Simulation summary

rutile RuO2, dilute Nb replacing Ru by r2SCAN -> heat of solution at saturation 0.28 eV, change of volume 4.6 Å³ per solute atom
Cu3Sn (P63/mmc), dilute Ta solute by r2SCAN (remark: it replaces Cu) -> heat of solution at saturation 1.23 eV, change of volume 9.0 Å³ per solute atom
cubic Li15Pd4 (I-43d), dilute-limit Zr incorporation by r2SCAN (remark: it replaces Li) -> heat of solution at saturation 0.59 eV, change of volume 9.9 Å³ per solute atom
orthorhombic ZrSi2 (Cmcm), dilute-limit Zn incorporation by r2SCAN (remark: it replaces Si) -> heat of solution at saturation 0.07 eV, change of volume 1.2 Å³ per solute atom
rock-salt NbC (Fm-3m), dilute Si solute by r2SCAN (remark: it replaces Nb) -> heat of solution at saturation 2.70 eV, change of volume -4.4 Å³ per solute atom
D019 WCo3 (P63/mmc), dilute-limit Hf incorporation by r2SCAN (remark: it replaces W) -> heat of solution at saturation 0.39 eV, change of volume 4.6 Å³ per solute atom
CaMg2Au (Cmcm), dilute Sn solute by r2SCAN (remark: it replaces Au) -> heat of solution at saturation 0.58 eV, change of volume 7.5 Å³ per solute atom
orthorhombic VCr2C (Cmcm), dilute-limit Ir incorporation by r2SCAN (remark: it replaces V) -> heat of solution at saturation 0.32 eV, change of volume 1.8 Å³ per solute atom
tetragonal Hf2Si (I4/mcm), dilute-limit P incorporation by r2SCAN (remark: it replaces Si) -> heat of solution at saturation -0.06 eV, change of volume -3.1 Å³ per solute atom
cubic Ca3Ag8 (Im-3m), dilute-limit Al incorporation by r2SCAN (remark: it replaces Ag) -> heat of solution at saturation -0.01 eV, change of volume -2.5 Å³ per solute atom
tetragonal BaTiCuAs2 (I-4m2), dilute-limit Sn incorporation by r2SCAN (remark: it replaces Ba) -> heat of solution at saturation 0.79 eV, change of volume 2.9 Å³ per solute atom
cubic Re3As7 (Im-3m), dilute-limit Si incorporation by r2SCAN (remark: it replaces As) -> heat of solution at saturation -0.25 eV, change of volume -4.2 Å³ per solute atom
cubic Cu3AsS4 (P-43m), dilute-limit Y incorporation by r2SCAN (remark: it replaces As) -> heat of solution at saturation 0.87 eV, change of volume 13.6 Å³ per solute atom
tetragonal Ba2IrO4 (I4/mmm), dilute-limit Cu incorporation by r2SCAN (remark: it replaces Ir) -> heat of solution at saturation -0.25 eV, change of volume 2.7 Å³ per solute atom, solute moment 0.7 μB
kagome CoSn, dilute-limit Al incorporation by r2SCAN (remark: it replaces Sn) -> heat of solution at saturation 0.38 eV, change of volume -6.3 Å³ per solute atom
1T-VSe2, dilute-limit Cu incorporation by r2SCAN+rVV10 (remark: it replaces V) -> heat of solution at saturation 0.99 eV, change of volume 3.8 Å³ per solute atom